Simulation summary

We ran HSE06 on N on O's site near the interface of amorphous Al2O3 on amorphous InGaZn4O7 (1.0 Å into the amorphous InGaZn4O7 from interface 1, at a site bonded to 1 Al + 2 Ga + 1 Zn) (remark: one site in one model) and found that its net spin moment (charge state 0) is 1 μB, its length of the N atom's shortest bond, to Al (charge state 0) is 1.932 Å, its intrinsic atomic orbital (IAO) charge of the N atom (charge state 0) is -0.74 e and its largest Hirshfeld spin of one atom, on N (charge state 0) is 0.65 μB.
When a missing Se atom near the interface between an amorphous Al2O3 overlayer and monolayer WSe2 (1.5 Å inside the 1L-WSe2 from interface 2, site with 3 bonds to W) is calculated with HSE06+D3(BJ) (remark: one site in one model), the net spin moment (charge state -2) is 0.00 μB and the shortest distance across the vacancy, W-W (charge state -2) is 2.81 Å.